DFT (r2SCAN) gives a Ga atom (bonded to 4 O; 3.95 Å from the defect) at an O vacancy (charge 0; the missing O was bonded to 1 In and 2 Ga; nearest metals Ga at 1.3 Å, Ga at 1.4 Å, In at 2.6 Å, Ga at 3.3 Å and In at 3.7 Å) in amorphous In-Ga oxide (In:Ga = 1:5) (remark: such values missed their lab check; a learned potential made the glass) a quadrupole interaction constant C_Q of the ⁷¹Ga nucleus of 24.8 MHz and a η (EFG) of 0.71.
DFT (r2SCAN) predicts that a Ga atom (bonded to 4 O; 2.68 Å from the defect) at an O vacancy holding one H (charge +1; as H on metal; the missing O was bonded to 2 Ga and 1 Zn; nearest metals Ga at 1.8 Å, Ga at 2.7 Å, Zn at 3.0 Å, Zn at 3.5 Å and Ga at 3.6 Å) in a-GaZnO (Ga:Zn = 1:1) (remark: such values missed their lab check; a learned potential made the glass) has a quadrupole interaction constant C_Q of the ⁷¹Ga nucleus of 33.2 MHz and a η (EFG) of 0.68.
HSE06 on r²SCAN geometries gives a Ga atom (bonded to 4 O at 1.86 to 1.89 Å) in a-InGaO (In:Ga = 2:1) (non-defective cell, melt-quench realization 7) (remark: such values missed their lab check; a learned potential made the glass) a quadrupole interaction constant C_Q of the ⁷¹Ga nucleus of -16.2 MHz.
LAK on r²SCAN geometries predicts that a Ga atom (bonded to 4 O; 3.84 Å from the defect) at interstitial H (charge +1; as a hydroxyl; nearest metals Zn at 2.3 Å, Ga at 2.4 Å, Zn at 2.8 Å, Ga at 3.0 Å and Ga at 3.1 Å) in a-GaZnO (Ga:Zn = 2:1) (remark: such values missed their lab check; a learned potential made the glass) has a quadrupole interaction constant C_Q of the ⁷¹Ga nucleus of -9.1 MHz.